We ran HSE06 on a neutral O interstitial in Ta5WMo6 in Immm (24-atom cell) and found that its density of states within about 0.4 eV of the Fermi energy is 0.432 states/eV per atom.